{"compound": "Ag1 Ca2 Cu3 Sn4", "space_group": "C222", "system": "Zr on the Ca site (Zr_Ca), 1/6 substitution", "method": "vdW-DF", "remark": "doubtful: it includes the strain energy of another functional's geometry", "ΔE_sub [eV]": 1.79}
{"compound": "Ca2 O7 Ta2", "space_group": "C2/m", "system": "vanadium on the Ta site, 1/6 substitution", "method": "DFT-r2SCAN", "ΔE_sub [eV]": 1.61}
{"compound": "AgCuHgGeSe4", "space_group": "I-4", "system": "Cd substituting for Hg, 1 in 4", "method": "DFT (LDA)", "remark": "doubtful: it includes the strain energy of another functional's geometry", "ΔE_sub [eV]": -0.61}
{"compound": "Bi1 Ge2 Ti5", "space_group": "Fmmm", "system": "As on the Ge site (As_Ge), 1/8 substitution", "method": "MACE-MPA-0 (machine-learned potential)", "ΔE_sub [eV]": -0.58}
{"compound": "In8 S2 Se3 Te3", "space_group": "Pm", "system": "Zn on the In site (Zn_In) (site 7 of 8), 1/16 substitution", "method": "DFT (LDA)", "remark": "doubtful: it includes the strain energy of another functional's geometry", "ΔE_sub [eV]": 0.49}
{"compound": "Al5 Ga1 N5 P1", "space_group": "R3", "system": "Ge on the Al site (Ge_Al) (site 1 of 3), 1/10 substitution", "method": "DFT (LDA)", "remark": "doubtful: it includes the strain energy of another functional's geometry", "ΔE_sub [eV]": 3.65}
{"compound": "Sc3PdO", "space_group": "Cmcm", "system": "N substituting for O, 1 in 6", "method": "DFT-r2SCAN", "ΔE_sub [eV]": 2.30}
{"compound": "Ag4 Al1 Zn2", "space_group": "Cmmm", "system": "Sn on the Al site (Sn_Al), 1/4 substitution", "method": "SOGGA11", "remark": "doubtful: it includes the strain energy of another functional's geometry", "ΔE_sub [eV]": 0.09}
{"compound": "As2 Ga3 In1 P2", "space_group": "Amm2", "system": "Sn on the As site (Sn_As), 1/8 substitution", "method": "DFT (LDA)", "remark": "doubtful: it includes the strain energy of another functional's geometry", "ΔE_sub [eV]": 1.54}
{"compound": "Cu3N", "space_group": "Pm-3m", "system": "Sn substituting for Cu, 1 in 24", "method": "DFT-PBEsol", "remark": "doubtful", "ΔE_sub [eV]": 0.50}
{"compound": "Ce1 P2 Ru2", "space_group": "I4/mmm", "system": "S on the P site (S_P), 1/10 substitution", "method": "PET-OMat-S (machine-learned potential)", "ΔE_sub [eV]": 0.87}
{"compound": "Ca2 Pt9 Sr1", "space_group": "C2/m", "system": "Mg on the Ca site (Mg_Ca), 1/6 substitution", "method": "r²SCAN+SOC", "remark": "doubtful: it includes the strain energy of another functional's geometry", "ΔE_sub [eV]": 1.33}
{"compound": "C1 Na1", "space_group": "Immm", "system": "Li on the Na site (Li_Na), 1/16 substitution", "method": "DFT-r2SCAN", "ΔE_sub [eV]": -0.12}
{"compound": "Pt3Sn2", "space_group": "Cmcm", "system": "In substituting for Sn (7-fold site), 1 in 12", "method": "DFT-HSE06", "ΔE_sub [eV]": 0.26}
{"compound": "Cu1 In1 S2", "space_group": "R3m", "system": "N on the S site (N_S) (next to 1 Cu and 3 In), 1/14 substitution", "method": "DFT-HSE06", "remark": "doubtful: it includes the strain energy of another functional's geometry", "ΔE_sub [eV]": 1.86}
{"compound": "Nb1 Rh1", "space_group": "P4/mmm", "system": "Mn on the Nb site (Mn_Nb), 1/16 substitution", "method": "r²SCAN+rVV10", "ΔE_sub [eV]": 0.71}
{"compound": "Al4 Co2 Mn1", "space_group": "R-3m", "system": "Hf on the Mn site (Hf_Mn), 1/6 substitution", "method": "BEEF-vdW", "remark": "doubtful: it includes the strain energy of another functional's geometry", "ΔE_sub [eV]": 0.64}
{"compound": "C2 Cr3 Si2 Ti1", "space_group": "P3m1", "system": "Cl on the C site (Cl_C) (next to 3 Cr and 3 Ti), 1/8 substitution", "method": "DFT-PBEsol", "ΔE_sub [eV]": 2.64}
{"compound": "Al3 Cu2", "space_group": "P-3m1", "system": "Na on the Al site (Na_Al) (11-fold site), 1/27 substitution", "method": "r²SCAN+SOC", "remark": "doubtful: it includes the strain energy of another functional's geometry", "ΔE_sub [eV]": 0.87}
{"compound": "Ge1 N1 Zr3", "space_group": "Cmcm", "system": "Sc on the Zr site (Sc_Zr) (14-fold site), 1/18 substitution", "method": "PET-OMAD-S (machine-learned potential)", "ΔE_sub [eV]": 0.10}
{"compound": "ilmenite-type MgTiO3", "system": "Sr on the Mg site (Sr_Mg), 1/14 substitution", "method": "DFT-PBEsol", "remark": "doubtful: two programs disagree under PBEsol", "ΔE_sub [eV]": 0.43}
{"compound": "C1 Sn1 Ti3", "space_group": "C2/m", "system": "W on the Ti site (W_Ti) (site 2 of 2), 1/18 substitution", "method": "r²SCAN+SOC", "remark": "doubtful: it includes the strain energy of another functional's geometry", "ΔE_sub [eV]": 1.76}
{"compound": "Ca2Au2PSb", "space_group": "P3m1", "system": "Te substituting for Sb, 1 in 9", "method": "SevenNet-l3i5 (machine-learned potential)", "ΔE_sub [eV]": -0.89}
{"compound": "Co8 Nb3 Pt1", "space_group": "P3m1", "system": "Ta on the Nb site (Ta_Nb) (next to 12 Co, 1 Nb and 3 Pt), 1/9 substitution", "method": "SOGGA11", "remark": "not the ground state; doubtful: it includes the strain energy of another functional's geometry", "ΔE_sub [eV]": -0.18}
{"compound": "WC-type NbN", "space_group": "P-6m2", "system": "Y substituting for Nb, 1 in 18", "method": "DFT-PBEsol", "ΔE_sub [eV]": 1.23}
{"compound": "P1 Pd4 Sb3 Sr2", "space_group": "P-4m2", "system": "Bi on the Sb site (Bi_Sb) (4-fold site), 1/12 substitution", "method": "r²SCAN+SOC", "remark": "doubtful: it includes the strain energy of another functional's geometry", "ΔE_sub [eV]": 0.68}
{"compound": "Al1 Nb6 V1", "space_group": "Pm-3", "system": "Hf on the vanadium site (Hf_V), 1/4 substitution", "method": "PET-OMat-S (machine-learned potential)", "ΔE_sub [eV]": 0.21}
{"compound": "Bi2 Ge1 O5", "space_group": "Cm", "system": "Cl on the O site (Cl_O) (site 3 of 4), 1/20 substitution", "method": "DFT-r2SCAN", "remark": "doubtful: it includes the strain energy of another functional's geometry", "ΔE_sub [eV]": 2.17}
{"compound": "La2 Pt3 Si4 Sn1", "space_group": "C222", "system": "Pb on the Si site (Pb_Si) (site 2 of 3), 1/12 substitution", "method": "DFT-r2SCAN", "ΔE_sub [eV]": 2.03}
{"compound": "As1 In6 P4 Sb1", "space_group": "P3m1", "system": "Si on the As site (Si_As), 1/4 substitution", "method": "DFT-PBEsol", "remark": "doubtful", "ΔE_sub [eV]": 1.01}
{"compound": "CuIrS2", "space_group": "P21/m", "system": "Pt substituting for Ir, 1 in 8", "method": "SevenNet-0 (machine-learned potential)", "ΔE_sub [eV]": 0.01}
{"compound": "C2 Co1 La1", "space_group": "Amm2", "system": "Ni on the Co site (Ni_Co), 1/8 substitution", "method": "PET-OMat-S (machine-learned potential)", "ΔE_sub [eV]": -0.09}